Within r2SCAN+D3(BJ), HfZr<sub>2</sub>SSe<sub>3</sub>Te<sub>2</sub> (#8) is found to have a mixing energy relative to Hf<sub>3</sub>SSe<sub>3</sub>Te<sub>2</sub> and Zr<sub>3</sub>SSe<sub>3</sub>Te<sub>2</sub> in the Cm structure of -4.217 meV/atom.